Calculated properties

formula & system & functional & remark & result \\
\hline
amorphous SiO2 terminated with free OH groups at 1.4 per nm² & etch step (*O)3Si(OH) + HF(g) → (*O)3SiF + H2O(g) (HF replacing OH), Si center with Si-O distances of 1.62, 1.64, 1.64 and 1.66 Å before reaction, 1.62 Å bond cleaved, 1.45 nm² simulation cell & RPBE//r²SCAN+rVV10 & not checked against measurements; one patch of a glass that a learned potential made; one site of one small amorphous model; the surface is metastable, as it has a lower form & reactant adsorption energy (negative if bound) -0.06 eV \\
clean Si(111)-(2×2) adatom reconstruction & reaction GeH4(g) → GeH3* + H* (dissociative adsorption; GeH3 goes to the Si adatom and H to the Si rest atom) at an adatom and the nearest rest atom (bare Si and bare Si), 1.54 nm² slab cell & HSE06-D3(BJ)//r²SCAN+rVV10 & not checked against measurements & adsorption energy before reaction (negative if bound) -0.39 eV; reaction energy ΔE, separated reactants → product -2.11 eV \\